{"formula": "cubic WGdBa2O6", "sg": "Fm-3m", "xc": "r2SCAN meta-GGA", "density ρ [g/cm³]": 7.79, "signed distance to the hull of all other phases (positive above) [meV/atom]": 23, "E_coh [eV/atom]": 6.39, "electronic density of states at the Fermi level N(EF) [per eV per atom]": 0.22}
{"formula": "Cu6Mn9O20", "sg": "C2/m", "xc": "r2SCAN+U", "density ρ [g/cm³]": 5.43, "signed distance to the hull of all other phases (positive above) [meV/atom]": 24, "electronic density of states at the Fermi level N(EF) [per eV per atom]": 0.05}
{"formula": "monoclinic Sn2SrO3", "sg": "P21/c", "xc": "r2SCAN meta-GGA", "density ρ [g/cm³]": 4.93, "signed distance to the hull of all other phases (positive above) [meV/atom]": 83, "E_coh [eV/atom]": 4.76}
{"formula": "Pt4SeS3", "sg": "I-42m", "xc": "r2SCAN meta-GGA", "density ρ [g/cm³]": 10.23, "signed distance to the hull of all other phases (positive above) [meV/atom]": 21, "E_coh [eV/atom]": 4.75}
{"formula": "InSn2Te3", "sg": "P-3m1", "xc": "optB86b-vdW", "density ρ [g/cm³]": 6.47, "signed distance to the hull of all other phases (positive above) [meV/atom]": 9, "electronic density of states at the Fermi level N(EF) [per eV per atom]": 0.43}
{"formula": "monoclinic In5Pd2Sc4", "sg": "P2/m", "xc": "r2SCAN meta-GGA", "density ρ [g/cm³]": 6.84, "signed distance to the hull of all other phases (positive above) [meV/atom]": 34, "E_coh [eV/atom]": 3.96, "electronic density of states at the Fermi level N(EF) [per eV per atom]": 0.58}
{"formula": "rhombohedral In4CdP4Se", "sg": "R3m", "xc": "r2SCAN+rVV10", "density ρ [g/cm³]": 4.94, "signed distance to the hull of all other phases (positive above) [meV/atom]": 11, "E_coh [eV/atom]": 3.30}
{"formula": "orthorhombic MgB2C2", "sg": "Pnnm", "xc": "r2SCAN meta-GGA", "density ρ [g/cm³]": 2.53, "signed distance to the hull of all other phases (positive above) [meV/atom]": -113, "E_coh [eV/atom]": 6.09}